Computed values

| Compound | Space group | Functional | r2SCAN+rVV10 work of adhesion Wad with Ru(0001) [J/m^2] | Wetting ratio Wad/2γ with Ru(0001) (r²SCAN+rVV10) |
|---|---|---|---|---|
| orthorhombic Ti3GaC | Cmcm, No. 63 | r2SCAN+rVV10 | 4.67 | 0.72 |